Computed values

the gas-phase reaction HfBr4 + H2S → HfBr3(SH) + HBr
functional: ωB97M(2)//PBE0-D3(BJ)
remark: not checked against measurements; the barrier from the reactants' complex may be much higher
single-step enthalpy barrier at 298 K from separated reactants: 73.9 kJ mol⁻¹

Pmmn Cu3Al(100) with one adsorbed F atom per cell, 92 Å² surface cell, with the a axis shorter than b
functional: LAK + Boltzmann transport
remark: the same calculation in r2SCAN missed its lab check on pure metals
non-specularity 1 − p of electron scattering (0 if specular): 0.236
thickness-normalized surface resistivity contribution, Δρ·t per surface, thick film, current-direction average: 4.16 μΩ cm nm
resistivity size-effect coefficient per surface, Δρ × t, thick-film limit, transport along [001]: 4.00 μΩ cm nm
resistivity size-effect coefficient per surface, Δρ × t, thick-film limit, transport along [010]: 4.33 μΩ cm nm
defect cross-section for diffuse scattering: 12.1 Å²
increase in ρt over the clean surface, normalized to 1 defect per nm²: 2.15 μΩ cm nm

Si28B24N54C8H10 model of amorphous SiBCN with 8 at.% hydrogen, one CO2 molecule, at the top of the barrier in one periodic cell's bottleneck, closest contact 1.92 Å between O of the gas and H of the glass, opening centred 2.43 Å from the nearest atom of the undisturbed structure
functional: r²SCAN+rVV10
remark: the glass is a bond-switching model; for the intact gas, which may also react with the glass; the gas reacts beyond the saddle
atoms-in-molecules (AIM) net molecular charge: -0.29 e
maximum bond length in the molecule: 1.193 Å
maximum displacement magnitude among the glass matrix atoms: 0.21 Å
strain energy stored in the glass: 0.27 eV

tetragonal (P42/nmc) Hf0.5Zr0.5O2:Ba with Ba at a cation-site fraction of 3.12% and compensating V_O at an O-site fraction of 1.56%, ε_xx = ε_yy = -3% referred to the polar phase's (111) plane, this phase's own lowest-energy orientation, one SQS realization, Zr16Hf15BaO63
functional: LDA
remark: not checked against measurements; the tetragonal cell is distorted, and is tetragonal only on average
tr(ε_∞)/3: 5.17

single gas-phase pair of neutral Os and Au atoms, lowest electronic state found, unrestricted calculation
functional: scalar-relativistic MP2
remark: unlike r2SCAN's
net unpaired electron count at an internuclear distance of 1.3 Å: 3
net unpaired electron count at an internuclear distance of 1.5 Å: 1

amorphous In-Ga oxide (In:Ga = 2:1), In atom (bonded to 6 O at 2.08 to 2.35 Å) (the higher in coupling of 2 such), defect-free, quenched sample 2
functional: HSE06 on r²SCAN geometries
remark: such values missed their lab check, which had only other elements; a learned potential made the glass
C_Q(¹¹⁵In): 206 MHz

LiRuSn4 [I4/mcm], r2SCAN structure
functional: HSE06
G/A (ballistic) across (001): 0.457 ×10¹⁵ S/m²
G/A (ballistic) across (100): 0.282 ×10¹⁵ S/m²
G/A (ballistic) across (110): 0.273 ×10¹⁵ S/m²
G/A (ballistic) across (101): 0.364 ×10¹⁵ S/m²
G/A (ballistic) across (111): 0.331 ×10¹⁵ S/m²

low-density a-InGaZnO4 model with ρ = 5.53 g·cm⁻³, O atom (neighbours Ga at 1.89 Å (which has 4 O), Zn at 2.07 Å (5 O), In at 2.18 Å (5 O), In at 2.34 Å (6 O); H at 2.25 Å; 2.25 Å from the defect) at interstitial H (charge 0; as H on metal; nearest metals Zn at 1.8 Å, In at 2.4 Å, Zn at 2.5 Å, In at 2.9 Å and Ga at 3.2 Å)
functional: r2SCAN
remark: a learned potential made the glass; this form is never the stable one in HSE06
site-projected s spin magnetisation (PAW sphere): 0.006 electrons
p-orbital spin population in the atom's PAW sphere: 0.066 electrons